Relaxed structures from a DFT study of interstitial Au in BiSbTe3 (P2/m)

They can include metastable forms and reference structures, such as a clean host or a free molecule. Learned potentials proposed many of the starting structures, and made any amorphous part.

A periodic cell (AuBi10Sb10Te30, charge +1), relaxed in r2SCAN+rVV10:
51
Lattice="-7.5259 8.6777 0.0044 5.0161 4.3389 10.3884 2.5098 8.6777 -10.3928" pbc="T T T"
Sb 1.168 11.039 -8.738
Bi -2.54 13.04 -8.37
Te 0.094 13.027 -6.799
Te -3.817 15.181 -6.673
Te -0.167 8.225 -6.588
Au 1.865 9.861 -6.402
Te -1.262 6.42 -3.762
Te 2.446 8.645 -3.762
Te -1.197 10.805 -3.817
Te -5.109 12.982 -3.768
Te 2.428 12.993 -3.768
Te -1.202 15.161 -3.837
Sb 1.238 6.445 -2.102
Sb -6.278 10.77 -2.06
Bi -2.515 12.964 -2.103
Bi 5.048 12.964 -2.072
Sb 1.218 15.15 -2.113
Bi -2.437 17.328 -2.054
Bi -2.495 8.653 -2.042
Sb 1.231 10.833 -2.036
Te 0.039 4.346 -0.058
Te 0.03 8.656 -0.063
Te -3.766 10.834 -0.054
Te 3.771 10.815 -0.061
Te 0.002 12.966 -0.102
Te -3.75 15.167 -0.061
Te 0.029 17.305 -0.068
Te -3.716 6.505 0.018
Te 3.708 15.155 -0.026
Sb -1.228 10.828 1.894
Sb 6.27 10.768 1.919
Sb -1.22 15.16 1.931
Bi 2.566 4.407 1.984
Sb -1.222 6.55 1.955
Bi -4.969 8.678 2.018
Bi 2.495 8.673 1.975
Bi 2.425 12.99 1.956
Te 5.131 8.579 3.608
Te -2.367 8.652 3.635
Te -2.363 12.999 3.629
Te 1.236 6.506 3.73
Te 1.177 10.816 3.693
Te 1.215 15.156 3.719
Te 1.747 2.225 3.984
Te 3.803 6.476 6.583
Te -0.08 8.679 6.676
Te -3.587 10.831 6.662
Te -0.07 12.981 6.667
Bi 2.506 8.613 8.323
Sb -1.218 10.834 8.43
Te -2.492 13.004 10.369

A periodic cell (AuBi10Sb10Te30, charge +1), relaxed in r2SCAN+rVV10:
51
Lattice="-7.5259 8.6777 0.0044 5.0161 4.3389 10.3884 2.5098 8.6777 -10.3928" pbc="T T T"
Sb 1.2 10.835 -8.444
Bi -2.558 13.081 -8.323
Te 0.056 8.663 -6.702
Te 3.582 10.868 -6.695
Te 0.078 12.988 -6.705
Te -3.834 15.23 -6.62
Te -1.863 19.625 -4.031
Te -1.22 10.854 -3.77
Te -1.244 15.217 -3.767
Te -1.2 6.505 -3.736
Te 2.341 8.648 -3.673
Te -5.109 13.038 -3.706
Te 2.354 13.041 -3.658
Sb -6.235 10.774 -2.063
Bi -2.583 17.368 -2.056
Sb 1.259 6.496 -1.994
Bi -2.454 8.691 -2.009
Sb 1.198 10.845 -1.976
Bi -2.515 13.015 -2.047
Bi 4.947 13.1 -1.959
Sb 1.194 15.16 -1.948
Te 3.752 6.514 -0.005
Te 0.002 8.668 0.025
Te -3.768 10.86 -0.012
Te 3.737 10.868 0.009
Te -0.015 13.039 -0.021
Te 7.486 12.997 -0.047
Te 3.698 15.22 -0.013
Te -0.019 17.386 -0.013
Te 0.048 4.304 0.075
Te -3.713 6.531 0.055
Sb -1.216 10.907 1.93
Sb -1.157 6.411 1.967
Bi -5.146 8.722 1.977
Bi 2.498 8.696 2.047
Sb 6.253 10.86 1.975
Bi 2.485 13.045 2.041
Sb -1.214 15.248 2.02
Bi 2.593 4.371 2.083
Te -2.466 8.688 3.529
Te 5.108 8.679 3.701
Te -2.38 13.023 3.725
Te 1.255 6.501 3.783
Te 1.179 10.849 3.755
Te 1.204 15.214 3.787
Au -2.113 9.694 6.041
Te 3.817 6.529 6.664
Te -0.048 13.005 6.687
Te 0.144 8.537 6.767
Sb -1.108 10.762 8.416
Bi 2.735 8.708 8.522

A periodic cell (AuBi10Sb10Te30, charge +1), relaxed in r2SCAN+rVV10 with forces of up to 0.14 eV/Å left:
51
Lattice="-7.5259 8.6777 0.0044 5.0161 4.3389 10.3884 2.5098 8.6777 -10.3928" pbc="T T T"
Sb 1.108 10.823 -8.618
Bi -2.54 13.094 -8.318
Te 0.062 8.702 -6.755
Te 0.104 12.981 -6.791
Te 3.48 10.921 -6.667
Te -3.819 15.23 -6.604
Te -1.196 6.505 -3.82
Te -1.195 10.851 -3.804
Te -1.251 15.198 -3.815
Te 2.423 8.692 -3.72
Te -5.101 13.008 -3.739
Te 2.413 13.05 -3.71
Te -1.166 19.515 -3.472
Sb 1.244 6.48 -2.084
Bi -2.445 8.678 -2.053
Sb -6.266 10.794 -2.066
Bi -2.505 12.976 -2.064
Sb 1.171 15.188 -2.092
Sb 1.244 10.847 -2.031
Bi 4.972 13.087 -1.967
Bi -2.571 17.264 -1.961
Te 0.002 13.032 -0.051
Te 0.018 4.311 -0.044
Te -3.716 6.532 0.018
Te -7.488 8.678 -0.015
Te 0.038 8.657 -0.046
Te -3.743 10.829 -0.033
Te 3.763 10.856 -0.013
Te -3.783 15.137 0.005
Te 3.683 15.252 -0.041
Te 0.002 17.387 -0.013
Sb -1.154 6.4 1.837
Sb -1.16 10.834 1.875
Sb -1.196 15.271 1.871
Bi 2.497 4.322 2.025
Bi 2.529 8.681 2.026
Sb 6.278 10.886 1.967
Bi 2.469 13.034 2.019
Bi -5.026 8.727 2.072
Te -2.243 8.609 3.649
Te 5.136 8.675 3.647
Te -2.346 13.005 3.624
Te 1.222 6.5 3.722
Te 1.226 10.858 3.719
Te 1.194 15.207 3.73
Au -3.924 10.707 4.24
Te 3.802 6.476 6.589
Te -0.08 8.713 6.677
Te -0.055 13.005 6.67
Bi 2.534 8.671 8.302
Sb -1.117 10.86 8.464

A periodic cell (AuBi10Sb10Te30, charge +1), relaxed in r2SCAN+rVV10:
51
Lattice="-7.5259 8.6777 0.0044 5.0161 4.3389 10.3884 2.5098 8.6777 -10.3928" pbc="T T T"
Bi -2.383 12.917 -8.368
Sb 1.399 10.86 -8.325
Te -3.844 15.146 -6.862
Te 0.061 8.628 -6.717
Te 0.185 12.968 -6.662
Te 3.79 10.823 -6.594
Au -3.319 16.049 -4.384
Te 2.054 8.741 -3.774
Te -1.236 6.458 -3.743
Te -1.205 10.839 -3.715
Te -5.1 13.033 -3.662
Te -0.967 15.047 -3.716
Te 2.453 13.048 -3.619
Bi 5.12 12.937 -2.097
Sb 1.198 6.502 -1.972
Bi -2.481 8.653 -2.008
Sb -6.254 10.826 -1.99
Bi -2.48 13.002 -2
Bi -2.349 17.308 -1.976
Sb 1.204 10.969 -1.868
Sb 1.475 15.225 -1.785
Te 0.03 4.299 0.029
Te -3.718 6.473 0.028
Te 0.01 8.677 0.029
Te 3.745 10.83 -0.025
Te -3.736 10.852 -0.01
Te 0.003 13.022 0.027
Te 3.84 15.109 0.038
Te -3.746 15.192 0.011
Te 0.072 17.348 0.057
Sb 6.173 10.873 1.885
Bi 2.554 4.365 2.05
Sb -1.189 6.511 2.015
Bi -4.952 8.709 1.965
Bi 2.496 8.67 2.044
Sb -1.217 10.847 2.036
Bi 2.484 12.997 2.065
Sb -1.231 15.231 2.059
Te -2.402 8.632 3.705
Te 5.116 8.681 3.692
Te -2.395 13 3.728
Te 1.247 6.494 3.791
Te 1.203 10.818 3.798
Te 1.238 15.184 3.799
Te 3.852 6.487 6.612
Te -3.641 10.79 6.623
Te -0.056 13.013 6.706
Te -0.032 8.652 6.753
Bi 2.583 8.635 8.362
Sb -1.189 10.851 8.429
Te -2.492 12.989 10.385

A periodic cell (AuBi10Sb10Te30, charge +1), relaxed in r2SCAN+rVV10 with forces of up to 0.16 eV/Å left:
51
Lattice="-7.5259 8.6777 0.0044 5.0161 4.3389 10.3884 2.5098 8.6777 -10.3928" pbc="T T T"
Sb 1.129 10.881 -8.567
Bi -2.538 13.002 -8.36
Te 0.061 12.967 -6.754
Te 0.069 8.687 -6.745
Te -3.799 15.197 -6.642
Au 4.12 11.488 -4.435
Te -1.195 6.493 -3.829
Te -1.243 10.803 -3.793
Te 2.107 13.073 -3.769
Te -1.223 15.179 -3.769
Te 2.407 8.715 -3.717
Te -5.107 13.016 -3.742
Sb 1.243 6.491 -2.053
Bi -2.458 8.643 -2.08
Bi -2.517 12.993 -2.075
Bi 5.087 12.953 -2.096
Bi -2.489 17.336 -2.061
Sb -6.254 10.845 -2.021
Sb 1.176 10.856 -1.993
Sb 1.168 15.332 -1.883
Te -0.011 4.308 -0.068
Te -3.76 15.203 -0.07
Te 3.719 15.172 -0.082
Te -3.695 6.423 -0.02
Te -0.003 8.632 -0.019
Te -3.76 10.814 -0.041
Te 3.758 10.849 -0.041
Te -0.028 13.024 -0.023
Te -0.02 17.362 -0.024
Bi 2.555 4.393 1.898
Bi -4.94 8.572 1.929
Sb -1.137 6.521 2.01
Bi 2.52 8.709 1.999
Sb -1.225 10.846 1.965
Sb 6.267 10.912 2.017
Bi 2.466 13.008 1.982
Sb -1.242 15.194 2
Te 1.153 2.136 3.414
Te 1.252 6.483 3.75
Te -2.378 8.626 3.656
Te 5.102 8.669 3.673
Te 1.208 10.836 3.737
Te -2.433 12.971 3.655
Te 1.184 15.158 3.752
Te 3.834 6.445 6.547
Te -3.482 10.689 6.613
Te -0.088 8.712 6.728
Te -0.058 12.99 6.701
Bi 2.579 8.6 8.23
Sb -1.064 10.897 8.558
Te -2.507 13.009 10.37

A periodic cell (AuBi20Sb20Te60, charge +1), relaxed in r2SCAN+rVV10:
101
Lattice="10.0357 4.3389 -10.3972 -2.5098 13.0166 10.3928 12.5419 4.3389 10.384" pbc="T T T"
Te 7.588 4.341 -6.693
Te 11.202 6.517 -6.633
Te 6.335 6.523 -3.787
Te 13.864 6.479 -3.775
Te 9.974 4.334 -3.699
Te 9.991 8.698 -3.728
Bi 5.014 4.377 -2.091
Sb 8.803 6.568 -2.083
Bi 12.592 8.691 -2.063
Sb 16.284 6.513 -2.009
Sb 8.775 10.869 -1.997
Te 3.709 2.19 -0.01
Te 7.542 4.41 -0.008
Te 3.762 6.516 0.005
Te 11.297 6.538 -0.02
Te 7.535 8.695 -0.01
Te 15.067 8.669 -0.031
Te 11.3 10.844 -0.013
Te 18.805 10.84 -0.001
Te 7.536 13.018 -0.002
Te 15.064 13.003 0.003
Te 11.346 15.185 0.039
Sb 6.157 2.395 1.665
Bi 10.066 4.425 2.001
Sb 13.831 6.527 1.979
Sb 6.262 6.596 2.002
Bi 2.496 8.693 2.047
Bi 10.017 8.7 2.034
Bi 17.551 8.678 2.03
Sb 13.814 10.819 1.987
Sb 6.288 10.864 1.997
Sb 21.315 10.858 1.995
Bi 10.028 13.006 2.026
Sb 13.785 15.125 2.033
Sb 6.254 15.187 1.999
Bi 9.936 17.357 1.993
Bi 2.439 4.39 2.056
Bi 17.526 13.016 2.06
Te 5.072 4.399 3.623
Te 5.082 8.725 3.712
Te 12.61 8.679 3.689
Te 5.082 13.025 3.7
Te 12.617 12.951 3.687
Te 20.134 13.016 3.705
Te 8.681 15.182 3.736
Te 1.174 6.538 3.789
Te 8.71 6.546 3.761
Te 16.239 6.512 3.755
Te 16.228 10.826 3.766
Te 8.712 10.863 3.764
Te 16.252 15.177 3.801
Te 12.32 16.946 3.891
Te 3.848 6.513 6.621
Te 11.321 6.513 6.615
Te 3.838 10.85 6.646
Te 3.833 15.181 6.64
Te 18.895 15.185 6.627
Te 7.457 4.333 6.686
Te -0.055 8.686 6.723
Te 7.452 8.696 6.716
Te 14.974 8.677 6.668
Te 11.339 10.841 6.66
Te 7.457 13.01 6.722
Te 14.969 12.997 6.709
Te 11.308 15.096 6.719
Te 14.985 17.336 6.71
Sb 13.72 6.511 8.318
Bi 10.012 4.338 8.367
Sb 6.263 6.518 8.393
Bi 2.528 8.679 8.374
Bi 10.018 8.691 8.382
Sb 13.77 10.841 8.396
Sb 6.239 10.861 8.424
Bi 2.542 13.012 8.368
Bi 10.016 12.986 8.433
Bi 17.566 13.033 8.359
Sb 13.757 15.134 8.436
Sb 6.263 15.164 8.394
Bi 10.039 17.348 8.374
Bi 17.603 17.357 8.37
Sb -1.231 10.859 8.458
Te 12.521 4.347 10.379
Te 12.534 8.661 10.386
Te 5.017 13.038 10.419
Te 12.551 13.007 10.399
Te 8.77 15.186 10.421
Te 16.31 15.185 10.392
Te 12.546 17.354 10.387
Te 16.293 19.52 10.372
Te 8.755 10.82 10.45
Sb 11.286 10.823 12.4
Sb 11.31 15.199 12.385
Bi 15.036 17.358 12.427
Bi 7.557 13.026 12.496
Te 10.154 12.996 14.085
Te 10.129 17.395 14.068
Te 13.733 15.201 14.155
Au 4.371 14.176 14.383
Te 6.731 15.283 14.41
Te 8.951 15.19 17.1
Te 12.482 17.345 17.099

A periodic cell (AuBi10Sb10Te30, charge +1), relaxed in r2SCAN+rVV10 with forces of up to 0.18 eV/Å left:
51
Lattice="-7.5259 8.6777 0.0044 5.0161 4.3389 10.3884 2.5098 8.6777 -10.3928" pbc="T T T"
Sb 1.313 10.835 -8.456
Bi -2.548 13.021 -8.372
Te 0.353 8.608 -6.689
Te 3.725 10.871 -6.65
Te 0.082 12.966 -6.727
Te -3.813 15.184 -6.664
Au -1.63 10.236 -6.006
Te -1.273 6.516 -3.801
Te -1.231 15.16 -3.794
Te 2.425 8.711 -3.686
Te 2.427 12.999 -3.697
Te -5.167 13.053 -3.698
Te -1.169 10.863 -3.457
Sb 1.127 6.486 -2.069
Sb 1.247 15.112 -2.066
Bi -2.498 17.349 -2.077
Sb -6.315 10.836 -2.004
Bi 5.048 13.015 -2.034
Bi -2.595 13.102 -1.97
Bi -2.577 8.605 -1.945
Sb 1.37 10.811 -1.87
Te -0.018 4.365 -0.026
Te -3.79 6.477 0.028
Te 3.668 6.573 -0.028
Te -0.011 8.693 0.019
Te -3.786 10.862 -0.003
Te 3.797 10.851 0.027
Te -0.013 13.008 -0.022
Te 3.749 15.169 -0.011
Te -0.006 17.336 -0.025
Sb 6.348 10.686 1.833
Sb -1.455 15.115 1.781
Bi 2.438 4.356 2.036
Sb -1.259 6.518 1.997
Bi -5.024 8.691 2.034
Sb -1.281 10.842 1.974
Bi 2.429 8.741 2.103
Bi 2.446 13.063 2.057
Te 5.095 8.621 3.609
Te -2.471 13.029 3.647
Te -2.431 8.67 3.694
Te 0.945 15.339 3.739
Te 1.175 6.513 3.78
Te 1.165 10.891 3.794
Te 3.79 6.508 6.607
Te -3.72 10.859 6.596
Te -0.104 8.675 6.67
Te -0.096 13.045 6.692
Bi 2.483 8.635 8.345
Sb -1.287 10.832 8.344
Te -2.5 12.998 10.371

A periodic cell (AuBi10Sb10Te30, charge +1), relaxed in HSE06:
51
Lattice="-7.5259 8.6777 0.0044 5.0161 4.3389 10.3884 2.5098 8.6777 -10.3928" pbc="T T T"
Sb 1.149 11.075 -8.763
Bi -2.546 13.054 -8.381
Te 0.095 13.044 -6.833
Te -3.821 15.186 -6.7
Te -0.162 8.201 -6.591
Au 1.864 9.853 -6.415
Te -1.199 10.804 -3.77
Te -1.19 15.153 -3.794
Te -1.246 6.427 -3.74
Te 2.442 8.633 -3.738
Te -5.113 12.975 -3.74
Te 2.432 12.989 -3.733
Sb 1.249 6.451 -2.115
Sb -6.277 10.757 -2.058
Bi -2.52 12.959 -2.086
Bi 5.059 12.957 -2.064
Sb 1.217 15.149 -2.121
Bi -2.501 8.646 -2.029
Sb 1.23 10.833 -2.033
Bi -2.443 17.329 -2.044
Te 0.029 4.342 -0.053
Te 0.031 8.66 -0.06
Te -3.761 10.83 -0.057
Te 3.775 10.81 -0.059
Te 0.009 12.955 -0.103
Te -3.75 15.167 -0.061
Te 0.027 17.304 -0.074
Te -3.713 6.498 0.011
Te 3.733 15.157 -0.017
Sb -1.225 10.834 1.891
Sb 6.261 10.772 1.929
Sb -1.229 15.167 1.935
Bi 2.566 4.407 1.98
Sb -1.225 6.569 1.952
Bi -4.966 8.683 2.011
Bi 2.492 8.673 1.964
Bi 2.426 12.989 1.957
Te 5.134 8.584 3.586
Te -2.368 8.656 3.612
Te -2.362 13 3.601
Te 1.235 6.508 3.695
Te 1.175 10.812 3.665
Te 1.204 15.161 3.679
Te 1.752 2.211 3.964
Te 3.812 6.472 6.617
Te -0.079 8.678 6.7
Te -3.594 10.829 6.679
Te -0.077 12.979 6.691
Bi 2.51 8.623 8.316
Sb -1.232 10.831 8.432
Te -2.493 13.004 10.362

A periodic cell (AuBi10Sb10Te30, charge +1), relaxed in DD-RSH-CAM:
51
Lattice="-7.5259 8.6777 0.0044 5.0161 4.3389 10.3884 2.5098 8.6777 -10.3928" pbc="T T T"
Sb 1.149 11.06 -8.766
Bi -2.541 13.049 -8.368
Te 0.103 13.034 -6.811
Te -3.82 15.188 -6.672
Te -0.17 8.199 -6.585
Au 1.861 9.867 -6.393
Te -1.251 6.429 -3.766
Te -1.202 10.803 -3.8
Te -5.117 12.977 -3.766
Te 2.429 12.99 -3.758
Te -1.202 15.156 -3.83
Te 2.446 8.63 -3.73
Sb 1.245 6.449 -2.111
Sb -6.278 10.763 -2.063
Bi -2.521 12.961 -2.101
Bi 5.054 12.959 -2.075
Sb 1.212 15.15 -2.127
Bi -2.438 17.33 -2.052
Bi -2.502 8.648 -2.042
Sb 1.23 10.835 -2.034
Te 0.028 4.342 -0.056
Te 0.032 8.657 -0.061
Te -3.764 10.831 -0.057
Te 3.773 10.812 -0.059
Te 0.002 12.961 -0.103
Te -3.749 15.171 -0.061
Te 0.034 17.303 -0.071
Te -3.714 6.498 0.014
Te 3.715 15.16 -0.029
Sb -1.226 10.831 1.895
Sb 6.264 10.769 1.926
Sb -1.225 15.165 1.938
Bi 2.57 4.407 1.987
Sb -1.22 6.562 1.956
Bi -4.964 8.682 2.02
Bi 2.496 8.674 1.979
Bi 2.426 12.988 1.964
Te 5.137 8.582 3.608
Te -2.363 8.653 3.632
Te -2.356 12.999 3.623
Te 1.238 6.506 3.724
Te 1.174 10.813 3.692
Te 1.21 15.159 3.71
Te 1.765 2.222 3.983
Te 3.807 6.474 6.588
Te -0.083 8.68 6.678
Te -3.59 10.831 6.656
Te -0.08 12.981 6.67
Bi 2.508 8.62 8.308
Sb -1.226 10.832 8.43
Te -2.492 13 10.361
